Computed values

Task: estimate the PBEsol ΔSCF on r2SCAN geometries result for a Te interstitial (Te<sub>i</sub>) in zinc blende CdTe in F-43m (charge 0, atom: Cd with 5 Te at 2.80 to 3.56 Å, 2.9 Å from the defect) (remark: such values missed their lab check, which had only other elements).
Answer: Cd 3d BE shift vs. pristine crystal -0.10 eV